DFT results

With r²SCAN, we obtain for RuOs2O6 [P42/mnm] a spin polarisation of the current, negative for the minority spin of 3 %.